| crystal | space group | system | method | remark | result |
|---|---|---|---|---|---|
| rhombohedral GaInSe2 | R3m, No. 160 | under 6 GPa | PBEsol+D3(BJ) | - | calculated band gap 0.52 eV |
| cubic CoGaW2 | Fm-3m, No. 225 | - | PBE | doubtful | magnetic moment 0.28 μB/atom |